Computed values

LAK ΔSCF on r2SCAN geometries predicts that an O atom (bonded to 3 Hf at 1.95 to 2.21 Å; 3.3 Å from the defect's centre; 4.3 Å into the amorphous HfO2 from the electrode's outer plane) at Cl on O's site (2.4 Å into the amorphous HfO2 from the electrode's outer plane) in a stack of amorphous HfO2/amorphous SiO2 stack sandwiched between TiN(001) electrodes with 1.7 additional oxygen atoms/nm² (remark: atoms' shifts narrowly missed their lab check; one small model of the interface; the stack has a lower, rebuilt form; includes a wider rearrangement of the stack) has an O 1s core-level shift relative to the same atom in the defect-free structure of 0.67 eV.
r2SCAN+rVV10 predicts that the etch step (*Si)(*SiH)2SiI + HI(g) → (*Si)(*SiH)SiI2 + *SiH2 (HI breaking the Si-Si chain bond) on H/Si(110) at a coverage of one H on every top-layer Si atom (A_cell = 1.25 nm²) has a ΔE_ZPE of adsorption into the pre-reaction state of 0.02 eV and a ZPE(product) − ZPE(separated reactants) of 0.04 eV.